First-principles data

We ran r2SCAN+rVV10 on a free-standing (101) film of 8 cation layers cut from polar orthorhombic (Pca21) ZrO2 (polar axis c, with 3 H2O taken up on each face per 37 Å² cell) (remark: not checked against measurements; it may have no barrier to the lower form; sensitive to the arrangement of H; only metastable; the k-mesh can miss a band edge) and found that its electron affinity of the P+ face measured from the bulk EC is 0.75 eV and its χ (bulk CBM, P⁻ surface) is 3.24 eV.
When a free-standing (101) film of 5 cation layers cut from tetragonal (P42/nmc) HfO2 (indexed on a 3.6 × 3.6 × 5.2 Å cell, with 6 H2O taken up on each face per 45 Å² cell) is calculated with one-shot HSE06 on r2SCAN+rVV10 orbitals and geometries (remark: not checked against measurements; some molecules are loosely bound and turn easily; sensitive to the arrangement of H; the k-mesh can miss a band edge), the electron affinity (EA) based on the bulk conduction band edge, averaged over the top and bottom surfaces is 0.00 eV.